First-principles data

r²SCAN+rVV10 gives Ta₂Cs₂Te₃S₃ [C2] a crystallographic density Dx of 5.65 g cm⁻³, an energy relative to competing phases of 94 meV per atom, an E_coh of 4.52 eV/atom and a DOS(EF) of 0.24 per eV per atom.
rev-vdW-DF2 predicts that SmBr₂F [R3m] has a crystallographic density Dx of 5.47 g cm⁻³ and an energy relative to competing phases of -11 meV per atom.
r2SCAN predicts that BiHf₆N₂ [C222₁] has a crystallographic density Dx of 13.55 g cm⁻³, an energy relative to competing phases of 2 meV per atom, an E_coh of 6.54 eV/atom and a DOS(EF) of 0.29 per eV per atom.
r2SCAN gives VNb₁₀TiB₂₄ [P6̄m2] a crystallographic density Dx of 6.55 g cm⁻³, an energy relative to competing phases of 8 meV per atom, an E_coh of 6.96 eV/atom and a DOS(EF) of 0.34 per eV per atom.
r²SCAN+rVV10 gives Sn₈Pt₇CuTe₈ [P1] a crystallographic density Dx of 10.17 g cm⁻³, an energy relative to competing phases of 49 meV per atom, an E_coh of 4.43 eV/atom and a DOS(EF) of 0.33 per eV per atom.
r2SCAN gives Ti₃Cr₂InN₄ [P6₃/mmc] a crystallographic density Dx of 6.35 g cm⁻³, an energy relative to competing phases of 39 meV per atom, an E_coh of 5.56 eV/atom and a DOS(EF) of 0.27 per eV per atom.
r2SCAN gives Ho2O3 [C2/m] a crystallographic density Dx of 9.36 g cm⁻³ and an energy relative to competing phases of 31 meV per atom. Measurements on Ho2O3 (Ia-3) find a density of 8.41 g/cm³.
r2SCAN predicts that Ni₈O₇ [P3̄m1] has a crystallographic density Dx of 6.96 g cm⁻³, an energy relative to competing phases of 61 meV per atom and an E_coh of 4.84 eV/atom.
r2SCAN predicts that Al₂Ni₆Zr₃ [R3̄m] has a crystallographic density Dx of 7.13 g cm⁻³, an energy relative to competing phases of 79 meV per atom, an E_coh of 5.24 eV/atom and a DOS(EF) of 0.63 per eV per atom.
r²SCAN+U predicts that Ac4FeAl3O12 [R-3m] has a crystallographic density Dx of 8.71 g cm⁻³ and an energy relative to competing phases of 7 meV per atom.
r2SCAN predicts that InPd₄NiAs [P4/mmm] has a crystallographic density Dx of 10.25 g cm⁻³, an energy relative to competing phases of 73 meV per atom, an E_coh of 4.16 eV/atom and a DOS(EF) of 0.17 per eV per atom.
HSEsol gives ZnPm₃₁N₃₁S [Cm] a crystallographic density Dx of 8.02 g cm⁻³ and an energy relative to competing phases of 27 meV per atom.
r²SCAN+rVV10 gives Sc₂O [P3̄m1] a crystallographic density Dx of 3.84 g cm⁻³, an energy relative to competing phases of 28 meV per atom, an E_coh of 5.92 eV/atom and a DOS(EF) of 0.40 per eV per atom.
r2SCAN gives Ti₆LuC₃O₆ [P3̄1m] a crystallographic density Dx of 5.46 g cm⁻³, an E_coh of 6.99 eV/atom and a DOS(EF) of 0.248 per eV per atom.
r²SCAN+rVV10 gives CdBaTe₂ [I4/mcm] a crystallographic density Dx of 6.34 g cm⁻³, an energy relative to competing phases of 26 meV per atom and an E_coh of 3.44 eV/atom.
r²SCAN+U predicts that Fe₂YO₅ [P2₁/c] has a crystallographic density Dx of 5.18 g cm⁻³ and an energy relative to competing phases of 30 meV per atom.
r2SCAN predicts that Ni₄Cu₃NdO₁₂ [Immm] has a crystallographic density Dx of 6.32 g cm⁻³, an energy relative to competing phases of 114 meV per atom and a DOS(EF) of 0.27 per eV per atom.
r2SCAN predicts that Al₁₇Zr₃₆SiC₁₈ [P6̄m2] has a crystallographic density Dx of 5.31 g cm⁻³, an E_coh of 6.41 eV/atom and a DOS(EF) of 0.30 per eV per atom.
r²SCAN+rVV10 gives InLiF₄ [Pbcn] a crystallographic density Dx of 4.82 g cm⁻³, an energy relative to competing phases of 9 meV per atom and an E_coh of 4.29 eV/atom.
r2SCAN gives Ta₃La₃N₈ [P4/mmm] a crystallographic density Dx of 8.98 g cm⁻³, an E_coh of 6.85 eV/atom and a DOS(EF) of 0.039 per eV per atom.
r2SCAN gives KBiO3 [R-3c] a crystallographic density Dx of 6.75 g cm⁻³ and an E_coh of 3.56 eV/atom.
r2SCAN gives Sn₇Cd₂Te₁₀ [P3̄m1] a crystallographic density Dx of 6.13 g cm⁻³, an E_coh of 2.80 eV/atom and a DOS(EF) of 0.285 per eV per atom.
r2SCAN predicts that Ga₂Ir₅Ca₂ [R3̄m] has a crystallographic density Dx of 12.56 g cm⁻³, an energy relative to competing phases of 15 meV per atom, an E_coh of 5.62 eV/atom and a DOS(EF) of 0.52 per eV per atom.
r2SCAN predicts that IrPdNi₂O₈ [Cmm2] has a crystallographic density Dx of 7.65 g cm⁻³, an energy relative to competing phases of 38 meV per atom, an E_coh of 4.39 eV/atom and a DOS(EF) of 0.38 per eV per atom.